Calculated properties

trigonal TiCsO6I (space group P312, No. 149), under biaxial strain of -1% in the (0001) plane
functional: GGA-PBEsol
remark: without LO-TO splitting
highest optical phonon frequency at Γ: 673 cm-1

rhombohedral Al4ScCuO8 (space group R3m, No. 160)
functional: r2SCAN+D3(BJ)
remark: without LO-TO splitting
highest optical phonon frequency at Γ: 772 cm-1

stannite copper zinc germanium selenide (space group I-42m, No. 121), under biaxial strain of -1% in the (001) plane
functional: MACE-MPA-0 (machine-learned potential)
remark: without LO-TO splitting
highest optical phonon frequency at Γ: 245 cm-1

VAu (space group P4/nmm)
functional: BEEF-vdW
remark: doubtful: the cells may be in different spin or electronic states, so their differences needn't come from the stated change; without LO-TO splitting
highest optical phonon frequency at Γ: 249 cm-1